{"formula": "wolfram (W)", "sg": "Im-3m", "case": "ordered alloy with ruthenium at a site fraction x = 1/16 on the tungsten sublattice, neutral W15Ru cell of symmetry Pm-3m, in tension along [100], other stresses relaxed", "xc": "r2SCAN", "length of the most stretched W–W bond at 0% tensile strain [Å]": 3.168, "length of the most stretched W–W bond at 1% tensile strain [Å]": 3.200, "length of the most stretched W–W bond at 2.5% tensile strain [Å]": 3.250, "length of the most stretched W–W bond at 5% tensile strain [Å]": 3.333, "length of the most stretched W–W bond at 7.5% tensile strain [Å]": 3.419, "length of the most stretched W–W bond at 10% tensile strain [Å]": 3.508}